Computed values

the reaction Ni(tmeda)(C2H5)Cl* → Ni(tmeda)Cl* + C2H5* on Al/Ni-terminated NiAl(110) (tmeda: tetramethylethylenediamine) was studied in optB88-vdW//rev-vdW-DF2 (remark: this method puts whole depositions too far uphill), where its reaction energy with each species adsorbed separately equals -0.78 eV. The reaction Sr-O + H2O → Sr-OH + H-O of one molecule with one Sr-O bond in amorphous phase of SrTiO3 (for cleavage of one typical Sr–O bond of length 2.65 Å, Sr center bound to 7 O, departing O bound to 1 Ti and 3 Sr, angles at O of 101°, 116° and 125° to the bond) was studied in rev-vdW-DF2 on r²SCAN+rVV10 geometries (remark: the same calculation in r2SCAN+rVV10 missed its lab check on reaction energies; a learned potential made the glass; other bonds change too; the search is unsure in glasses with a metal), where its net reaction energy E_rxn (reference: molecule in vacuum and empty glass matrix, negative values favorable) equals -0.27 eV. the reaction cyclo[CH2CH2CH2CHCH]* → cyclo[CH2CH2CHCHCH]* + H* on Si-terminated C54-TiSi2(111) was studied in optB88-vdW//rev-vdW-DF2 (remark: not checked against measurements), where its reaction energy with each species adsorbed separately equals 0.37 eV. the reaction Al(CH3)F2* → Al(CH3)F* + F* on Al-terminated Al3Ta(110) was studied in r²SCAN+rVV10//rev-vdW-DF2 (remark: this method puts whole depositions too far uphill), where its reaction energy with each species adsorbed separately equals 0.82 eV.